crystal & space group & case & theory & volume [Å³/atom] \\
\hline
As$_2$BaSc$_2$ & No. 139 & - & r2SCAN & 27 \\
N$_2$ScV & No. 166 & - & PET-MAD-S 1.6 (machine-learned potential) & 10 \\
N$_4$Sc$_3$V & No. 65 & - & PBEsol & 10 \\
PdNiSi2 & P4/mmm & - & r2SCAN & 12 \\
AgO$_2$Y & No. 10 & - & rMS-RPBEl & 16 \\
Nb2PbC & P63/mmc & - & HSE06 & 16 \\
K$_2$SnSrTe$_4$ & No. 121 & -1.5% uniaxial strain along [100] & SevenNet-0+D3(BJ) (machine-learned potential) & 34 \\
CsLiS & No. 194 & - & PET-OMAD-S (machine-learned potential) & 27 \\